Simulation summary

We ran PBEsol ΔSCF on r2SCAN+rVV10 geometries on a surface Hf atom (bonded to 6 O, and to F of the adsorbate; 1.7 Å below the adsorbate-free surface's top heavy atom; Hf-O 2.12 to 2.26 Å, Hf-adsorbate F 1.97 Å; one of 2 alike) beside reacted NF3 (split into FN (on O) and 2 × F (on Hf)) on hydroxylated monoclinic HfO2(-111), with 2.3 terminal OH and 2.3 bridging OH per nm² (coverage 0.76 per nm²) (remark: its lab check passed, but had no case like this; other products may be lower; less sure for a transition metal in a compound) and found that its Hf 4f7/2 chemical shift referenced to the substrate's own Hf 4f7/2 line is 0.04 eV.
When a Hf atom (in a molecule with no bond to the surface; bonded to 3 N and 5 C) of intact adsorbed HfCp(NMe2)3 on α-cristobalite SiO2 (101) with silanol number α_OH = 4.9 nm⁻² (single silanols) (coverage 0.61 per nm²) is calculated with HSE06 ΔSCF on r2SCAN+rVV10 geometries (remark: not checked against measurements; less sure for a transition metal in a compound), the core-level shift (CLS) of Hf 4f7/2 referenced to Hf with 3 N and 5 C bonded neighbors in the isolated HfCp(NMe2)3 molecule is 0.76 eV.